Calculated properties

According to PBE, Hf2Zr2CN2 (space group R3m) (-0.75% biaxial strain in the (0001) plane) has a mean atomic volume of 13.7 Å³/atom.
At the PBEsol level, Ta5C6 (space group P6_3/mcm) shows a formation energy per atom of -0.20 eV atom⁻¹.
According to PBE, ordered W0.75Mo0.25 (space group P2/m) (-0.8% biaxial strain parallel to (100)) has a unit cell dimension a of 2.778 Å, a b of 4.447 Å, a unit-cell edge length c of 5.222 Å, a ρ of 16.92 g/cc, a mean NN distance of 2.727 Å and a distance from tungsten to the closest atom in its first coordination shell of 2.727 Å.
According to PBEsol, ordered PbS0.2Te0.8 (space group I4/mmm) (pressure: 1.5 GPa) has a unit cell dimension a of 4.450 Å, a unit-cell edge length c of 31.34 Å, a ρ of 8.447 g/cc, a mean NN distance of 3.074 Å, a distance from lead to the closest atom in its first coordination shell of 2.903 Å and a largest Pb–ligand distance in the first coordination shell of 3.257 Å.
At the PET-OMAD-S (machine-learned potential) level, SrLaCuO4 (space group Cmmm) (-1.6% biaxial strain parallel to (001)) shows an energy relative to the unstrained structure of 4.360 meV/atom and an avg. in-plane stress (+ = tension) of -3.376 GPa.
According to PBEsol, Ti2P (space group P-62m) has a calculated energy band gap of 0.00 eV.
At the PET-MAD-S 1.6 (machine-learned potential) level, ZrNbC2 (space group R-3m) (+1.5% uniaxial deformation along [0001], cell otherwise fixed) shows an energy relative to the unstrained structure of 3.632 meV/atom and a uniaxial stress σ (positive in tension) of 6.462 GPa.
According to MACE-MPA-0 (machine-learned potential), Sr2HfRuO6 (space group C2/m) (-2% biaxial strain in the (001) plane) has an energy relative to the unstrained structure of 7.442 meV/atom and an avg. in-plane stress (+ = tension) of -4.501 GPa.